1. SrFeAlTiN2 (#11), (011) slab: DFT-PBEsol E_surf 1.50 J/m²
2. As2TeS2 (Cc), (010) surface: r2SCAN+rVV10 E_surf 0.37 J/m²
3. SnNb2SbO7F (#4), (010) slab: DFT (r2SCAN) E_surf 0.53 J/m²
4. SbO(AsO4) (C2/c), (100) surface: DFT (r2SCAN) E_surf 1.01 J/m²
5. CuMgCdInSe4 (#7), (010) slab: r2SCAN+rVV10 E_surf 0.43 J/m²
6. MgAgBi (#62), (111) slab: r2SCAN+rVV10 E_surf 0.59 J/m²
7. Zr3O (Cmc21), (001) surface: DFT-PBEsol E_surf 1.86 J/m²
8. ZrMnAs2 (P-3m1), (01-13) surface: DFT (r2SCAN) E_surf 0.64 J/m²
9. Nd2ZrVO6 (#14), (001) slab: DFT (r2SCAN) E_surf 1.44 J/m²
10. MoFe3Al6Si2 (P4/mmm), (106) surface: DFT (r2SCAN) E_surf 1.92 J/m²
11. YFe2Ge2 (#139), (102) slab: DFT (r2SCAN) E_surf 1.43 J/m²
12. NaSrP (#189), (20-21) slab: DFT (r2SCAN) E_surf 0.75 J/m²
13. NiZnP2 (#164), (10-10) slab, NSP calculation: DFT (r2SCAN) E_surf 0.45 J/m²
14. Ca5Fe6O14 (#36), (001) slab: DFT (r2SCAN) (remark: may be polar) E_surf 1.20 J/m²
15. NbPO5 (P42/m), (001) surface: DFT (r2SCAN) E_surf 0.56 J/m²
16. KNdF4 (#62), (111) slab: DFT (r2SCAN) E_surf 0.60 J/m²
17. Ag2CuAsS4 (#121), (101) slab: r2SCAN+rVV10 E_surf 0.45 J/m²
18. K3LiGe2Si2 (#62), (101) slab: DFT (r2SCAN) (remark: may be polar) E_surf 0.34 J/m²
19. AlCr7O12 (#148), (0001) slab: r2SCAN+U E_surf 1.59 J/m²
20. CrTc2O2F7 (#15), (100) slab: r2SCAN+U E_surf 0.82 J/m²
21. SrLaAlTiO6 (#216), (210) slab: DFT (r2SCAN) E_surf 1.71 J/m²
22. La2CuNiO5 (#13), (110) slab: r2SCAN+U E_surf 0.95 J/m²
23. kesterite-type copper magnesium tin sulfide, (110) slab: r2SCAN+rVV10 E_surf 0.99 J/m²
24. Cs4SnTe4 (#215), (100) slab: r2SCAN+rVV10 E_surf 0.11 J/m²
25. Cu2HgSiTe2S2 (C2), (101) surface: DFT (r2SCAN) E_surf 0.34 J/m²
26. Al3SbTe3 (R3m), (11-20) surface: DFT (r2SCAN) E_surf 0.56 J/m²
27. Cu2P (#225), (111) slab: r2SCAN+rVV10 E_surf 1.03 J/m²
28. BiGaO3 (#62), (010) slab: DFT (r2SCAN) E_surf 0.73 J/m²
29. Na2Hg3Ge2 (R-3m), (10-11) surface: DFT (r2SCAN) (remark: may be polar) E_surf 0.35 J/m²
30. Pd2CoIn (#139), (310) slab: DFT-PBEsol E_surf 1.60 J/m²
31. YCoSi2 (#63), (100) slab, NSP calculation: DFT (r2SCAN) E_surf 1.77 J/m²
32. LiFe2Ga4 (P4/mmm), (110) surface: DFT (r2SCAN) E_surf 1.21 J/m²